First-principles data

an isolated slab with 6 metal-atom layers built from bulk ferroelectric Pca21 Hf0.5Zr0.5O2 in the (010) orientation (c as the polar axis, Hf layers alternating with Zr layers, each surface carrying 1 adsorbed HF per 27 Å²) was studied in PBEsol on r2SCAN+rVV10 geometries (remark: not checked against measurements; the bare film is only metastable), where its energy change from the bare film (per HF taken up, negative if favorable) equals -2.221 eV.

Within r2SCAN+rVV10, a t-HfO2 (101) slab in vacuum (P42/nmc, 5 cation layers) (indexed in a 3.6 × 3.6 × 5.2 Å basis, double-sided HCl adsorption, 3 per side per 45 Å² cell) (remark: not checked against measurements; the bare film is only metastable; it may have no barrier to the lower form; only metastable) is found to have an energy change from the bare film (per HCl taken up, negative if favorable) of -1.403 eV.

a t-ZrO2 (110) slab in vacuum (P42/nmc, 6 cation layers) (indexed in a 3.6 × 3.6 × 5.2 Å basis, double-sided H2O adsorption, 2 per side per 26 Å² cell) was studied in PBEsol on r2SCAN+rVV10 geometries (remark: the same calculation in r2SCAN+rVV10 missed its lab check; the bare film is only metastable), where its energy change from the bare film (per H2O taken up, negative if favorable) equals -1.748 eV.

a wurtzite ZnO (0001) slab model (space group P63mc, 6 cation layers, no substrate) ((2×2) surface cell, OH⁻ on the positive face and H⁺ on the negative face, 4 of each added per 36 Å²) was studied in r2SCAN on r2SCAN+rVV10 geometries (remark: not checked against measurements; unsure, as the film's gap is nearly or fully closed in r2SCAN+rVV10; without spin, though a triplet is lower in r2SCAN+rVV10; includes the effect of the field from its faces' net charge; the bare film is only metastable), where its energy change from the bare film (per pair of charges put on the faces, taking up H2O, negative if favorable) equals -0.767 eV.